Simulation summary

At the r2SCAN+rVV10 level, a surface O atom (bonded to H and Al, and to Sn of the adsorbate; 0.2 Å below the adsorbate-free surface's top heavy atom) beside intact adsorbed SnCl4 on amorphous Al₂O₃ surface at a coverage of 7.2 OH per nm² (coverage 0.90 per nm²) (remark: one small patch, and a learned potential made the glass; the surface is metastable, as it has a lower form) shows a bond length O-H of 0.97 Å, a bond length O-Al of 1.81 Å and a bond length O-Sn (to the adsorbate) of 2.20 Å.
At the harmonic transition-state theory on RPBE//rev-vdW-DF2 level, the reaction Al(CH3CH(CH2)CH3)3* → Al(CH3CH(CH2)CH3)2* + CH3CH(CH2)CH3* on Al/Sc-terminated Al3Sc(111) (remark: the reactant is unbound in this method, so this means little) shows a log10 of the forward rate constant in s⁻¹ (200 °C) of 8.3, a log10 of the forward rate constant in s⁻¹ (300 °C) of 8.9 and a log10 of the forward rate constant in s⁻¹ (400 °C) of 9.3.
At the B2GP-PLYP-D3(BJ)//ωB97X-D3(BJ) level, gaseous BBr2(SH) (name: dibromo(sulfanyl)borane) (remark: not checked against measurements) shows a vertical ionization energy of 10.31 eV, an adiabatic ionization energy of 10.01 eV, an adiabatic electron affinity of 0.46 eV and an anion vertical detachment energy of 1.81 eV.
At the r2SCAN level, Mo on Al's site in CuAl2 (I4/mcm) (remark: not checked against measurements) shows a solution energy (against bulk Mo and bulk Al) of 0.69 eV.
According to r2SCAN, As substituting for Si at the Σ13 (510)[001] symmetric tilt grain boundary in diamond-cubic Si (substituting for Si 0.3 Å from the boundary plane, charge 0, one solute atom per 1.51 nm²) (remark: not checked against measurements; a carrier is delocalized, so it depends on the cell's size) has a segregation energy from a substitutional site in bulk Si (negative if bound) of -0.09 eV.
At the DD-RSH-CAM level, Cr on Ta's site in Ta3N5 (Cmcm) (on the 8f site with 6 N neighbours at a mean 2.09 Å) (remark: less sure for a partly filled d or f shell; this method missed its lab check) shows a transition level above valence band (+1/0) of 0.19 eV and a transition level below conduction band (+1/0) of 2.11 eV.
At the HSE06 on r2SCAN geometries level, SnO2 (P42/mnm) with Ta on 4.17% of the Sn sites (1.1×10²¹ cm⁻³) (periodic array of neutral dopants, at the undoped r2SCAN lattice, no spin-orbit coupling) (remark: not checked against measurements; the Fermi level is uncertain) shows a Fermi level above the conduction band edge of 1.303 eV.
At the PBEsol level, the band of the O-H stretch of OH bonded to Hf (one mode per cell) at the reacting site before the step O-H* + SiMe2(NMe2)2 → O-SiMe2(NMe2)* + HNMe2 on hydroxylated monoclinic HfO₂(-111) with terminal and bridging OH densities of 2.3 and 2.3 nm⁻² respectively (1.3 nm² cell) shows a mean length of the stretching bonds of 0.972 Å.
According to r2SCAN on RPBE geometries, C on an interstitial site at the 90° (edge) 1/2⟨111⟩ dislocation in Fe (#229) (Burgers vector 1/2⟨111⟩, line along ⟨112⟩, glide plane (110), one defect per 7.0 Å of line) (remark: this method missed its lab check; relaxed with another moment than this method's; functionals differ widely in iron) has a binding energy to the dislocation (positive if they attract) of 0.60 eV.
According to HSE06 on r2SCAN+rVV10 geometries, wurtzite Al0.67Sc0.33N with Y on 16.7% of the cation sites (stress-free, one quasi-random Al24Sc16Y8N48 cell, lowest unconstrained path found for polarization reversal in 48 formula units) (remark: not checked against measurements) has a switching barrier of 40.0 meV per formula unit.
At the r2SCAN level, an O atom (bonded to 1 In, 1 Ga and 1 Zn at 1.83 to 2.12 Å) in low-density amorphous structure of InGaZnO₄ at 5.53 grams per cubic centimetre (defect-free, quenched sample 5) (remark: such values missed their lab check; a learned potential made the glass) shows a quadrupole coupling C_Q of ¹⁷O of 5.20 MHz and a field-gradient asymmetry η of 0.74.
At the RPBE ΔSCF on r2SCAN+rVV10 geometries level, an F atom (bonded to 2 W of the surface) of reacted SiF4 (split into F3Si (on W) and F (on W)) on clean W(110) surface (coverage 0.88 per nm²) (remark: not checked against measurements; other products may be lower) shows a core-level F 1s binding-energy shift (relative to F bonded to Si in gaseous SiF4, after adding the adsorbate-free surface's work function) of -5.45 eV.
At the r2SCAN + spin-orbit coupling + Boltzmann transport with a constant mean free path level, AuLi₃ (#225) (r2SCAN structure) (remark: not checked against measurements; the lattice has imaginary phonons at 295 K in one or more functionals) shows a transverse orbital magnetoresistance Δρ/ρ (averaged over three axes, with field times mean free path at 100 T nm) of 0.37 %, a transverse orbital magnetoresistance Δρ/ρ (averaged over three axes, with field times mean free path at 1000 T nm) of 16 %, a longitudinal orbital magnetoresistance Δρ/ρ (averaged over three axes, with field times mean free path at 100 T nm) of 0.16 % and a longitudinal orbital magnetoresistance Δρ/ρ (averaged over three axes, with field times mean free path at 1000 T nm) of 8.1 %.
According to HSE06 on r2SCAN geometries, an O atom (bonded to 3 In; to 4 In without the defect; 3.74 Å from the defect) at an O vacancy holding one H (charge -1; as H on metal; the missing O was bonded to 2 In and 2 Ga; nearest metals Ga at 2.0 Å, In at 2.1 Å, In at 2.2 Å, Ga at 2.2 Å and In at 3.5 Å) in amorphous In-Ga-Zn oxide (In:Ga:Zn = 3:2:1) (remark: such values missed their lab check; a learned potential made the glass; metals trap two of the electrons, and in HSE06 such forms are almost never as stable as charge +1) has a quadrupole coupling C_Q of ¹⁷O of 4.85 MHz.
At the RPBE on r2SCAN geometries level, a substitutional platinum impurity at the titanium site in TiC (#225) (rich limits set by the pure elements or spontaneous vacancies, ignoring other compounds) (remark: not checked against measurements) shows a solution energy (Ti-rich, Pt from bulk Pt) of 3.19 eV and a solution energy (C-rich, Pt from bulk Pt) of 2.69 eV.
At the RPBE at r2SCAN's lattice level, a carbon–hydrogen defect pair (C(O)–Hᵢ) in monoclinic ZrO₂ (#14) (charge +3, at a 3-fold site of O, C1 symmetry, local vibrational mode: the highest of 5, mainly a stretch of C-H) shows a harmonic wavenumber of 3063 cm-1.